{"formula": "FeB", "case": "(001) film, about 7 Å thick, with Ga for the outermost B", "xc": "DFT (PBE)", "density of states within about 0.2 eV of the Fermi energy [states/eV per atom]": 0.693, "spin polarization P close to the Fermi level [%]": -30.03, "maximum local spin moment [μB]": 1.785}